We ran r2SCAN+D3(BJ) on TaNbAgF₁₂ (P1) and found that its mean atomic volume is 14 Å^3/atom.
We ran SevenNet-0 (machine-learned potential) on vanadium at the titanium position in Ti₂C (I4₁/amd) (1 out of 16) and found that its substitutional energy is 0.6 eV.
We ran vdW-DF3-opt1 on the (010) surface of VCr₅ (Cmmm) (t_film = 18.0 Å) (remark: doubtful: it includes the strain energy of another functional's geometry) and found that its E_surf is 3.6 J/m2.
When a neutral niobium vacancy in Ti₂NbSn (Fm3̄m) (supercell of 32 atoms) is calculated with DFT (PBEsol), the electronic density of states near the Fermi level (within about 0.4 eV) is 0.787 states/eV per atom.